Simulation summary

When wurtzite AlN with zirconium substituted on 12.5% of cation sites and a compensating cation-vacancy concentration of 4.17% of cation sites (fully relaxed, single Al$_{40}$Zr$_{6}$N$_{48}$ SQS, single domain) is calculated with r²SCAN+rVV10 (remark: not checked against measurements), the piezoelectric stress coefficient e$_{33}$ is 2.32 C/m², the piezoelectric stress coefficient e$_{31}$ is -0.57 C/m², the piezoelectric stress coefficient e$_{15}$ is -0.26 C/m² and the thin-film piezoelectric stress constant e31,f (clamped) is -1.53 C/m².
We ran HSE06 on r²SCAN geometries on an In atom (neighbours O at 2.06, 2.09, 2.18, 2.20 and 2.23 Å; nearest metal Zn at 2.95 Å; 6.76 Å from the defect) at an O vacancy holding one H (charge 0; as H on metal; the missing O was bonded to 1 In, 1 Ga and 1 Zn; nearest metals In at 1.7 Å, Zn at 2.2 Å, Zn at 3.2 Å, In at 3.4 Å and Ga at 3.4 Å) in a-InGaZnO$_{4}$ (low density, 4.75 g/cc) (remark: a learned potential made the glass; this form is never the stable one in HSE06) and found that its site-projected s spin magnetisation (PAW sphere) is 0.001 electrons, its atomic p spin population (PAW sphere) is 0.000 electrons and its d contribution to the atomic spin moment inside the PAW sphere is 0.000 electrons.
We ran rev-vdW-DF2 on the surface reaction H$_{2}$(ads) + O(ads) → OH(ads) + H(ads) on Mo(110) bearing 10.7 preadsorbed O per nm² (cell cross-section 1.12 nm^2) (remark: this method missed its lab check on clean surfaces' barriers; the layer rearranges into a lower form than its reference; the layer has a lower arrangement that the search missed; the layer rearranges into a higher form than its reference, and a lower one may exist) and found that its reverse barrier height, E$_{b}$,rev, from products at infinite separation on the surface is 1.55 eV.
We ran r²SCAN+rVV10//rev-vdW-DF2 on the reaction CCHC* → CHC* + C* on Ru(0001) (remark: the same calculation in rev-vdW-DF2 missed its lab check) and found that its activation energy from the adsorbed reactant is 0.86 eV.
We ran r²SCAN+rVV10 on rescaled r²SCAN geometries on H trapped at a vacancy in W [Im-3m] (H next to 5 W) (remark: it has a very soft mode at the vacancy, so its vibrations are rough) and found that its trapping energy of interstitial hydrogen at the vacancy (positive if trapping is favourable, including r2SCAN zero-point energy) is 1.45 eV.
We ran PBE0-D3(BJ)//ωB97X-D3(BJ) on the gas-phase ion-pair formation e⁻ + isoprene → CH2CHC(CH2)2⁺ (rearranged) + H⁻ + e⁻ (parent molecule: 2-methyl-1,3-butadiene) (remark: not checked against measurements) and found that its reaction threshold energy from thermochemistry at 0 K is 10.93 eV.
When the reaction Si-H* + MoOCl4 → Si-MoOCl3* + HCl (ligand exchange on a hydrogen-ended surface) on Si(100) (2×1) surface with two H per dimer, one on each dimer atom (periodic surface cell, 1.18 nm²) is calculated with transition-state theory on HSE06-D3(BJ)//r²SCAN+rVV10 (remark: not checked against measurements; a higher saddle may lie on the way; a more strongly bound state lies off this path; its electronic state is in doubt; the path was followed in a higher electronic state), the log10 k (s⁻¹) for barrier crossing from the adsorbed state, 100 °C is 1.4, the log10 k (s⁻¹) for barrier crossing from the adsorbed state, 200 °C is 3.7, the log10 k (s⁻¹) for barrier crossing from the adsorbed state, 300 °C is 5.2 and the log10 k (s⁻¹) for barrier crossing from the adsorbed state, 400 °C is 6.3.
When gaseous HfCp(OH) (name: (cyclopentadienyl)(hydroxo)hafnium) is calculated with ωB97M-V//ωB97X-D3(BJ) (remark: spin-contaminated), the ΔE for cation relaxation from the neutral equilibrium structure is -0.29 eV and the ΔE for anion relaxation from the neutral equilibrium structure is -0.02 eV.
We ran r²SCAN+rVV10 on zinc blende AlN with La on 16.7% of the cation sites (stress-free, one quasi-random Al40La8N48 cell) and found that its average volume per cation is 23.64 Å^3.
When a S atom occupying an O lattice site complexed with a B atom occupying a Si lattice site in α-quartz SiO$_{2}$ [P3$_{2}$21] (charge -1, C1 symmetry, local vibrational mode: the 2nd highest of 2, in a phonon gap) is calculated with r2SCAN (remark: its lab check passed, but had no case like this; may lie within the host's longitudinal optical band), the harmonic vibrational frequency is 909 cm-1 and the harmonic vibrational frequency with the defect's ¹¹B replaced by ¹⁰B is 931 cm-1.
When anatase TiO$_{2}$(001) with 4.7 terminal OH nm⁻², after F substitution of 1.6 OH nm⁻² (1.28 nm^2 surface supercell) is calculated with r²SCAN+rVV10 (remark: a rebuilt layer, which a real surface needn't reach), the Q$_{Bader}$ (mean) of added F bound to 1 Ti is -0.67 e and the average F–Ti distance for added F with 1 bonded Ti neighbours is 1.805 angstrom.
When the bcc Mo(110) / 7 atomic planes of N-terminated rock-salt TaN(111) / bcc Mo(110) junction (listed from the bottom up, matched at 6:5:6 surface cells, strained by up to 0.9%, each crystal's close-packed rows turned from the last one's by 19° then 19°) is calculated with RPBE (remark: the same calculation in r2SCAN missed its lab check; an idealized interface), the W$_{adh}$ (TaN/upper Mo) is 1.92 J m⁻².